Calculated properties

Q: What does PBEsol give for Nb$_4$Mo$_2$SiGe$_3$ (Amm2)?
A: The density of states within about 0.4 eV of the Fermi level is 0.648 states/eV per atom, the shear modulus (Hill average) is 110.2 GPa, the Young's modulus (Hill average) is 280.5 GPa, the highest zone-centre vibration of the computed cell is 411.2 cm⁻¹, the energy of mixing from Nb2MoSi2 and Nb2MoGe2 in the P4/mbm structure is 0.361 meV/atom and the Poisson's ratio (Hill average) is 0.272.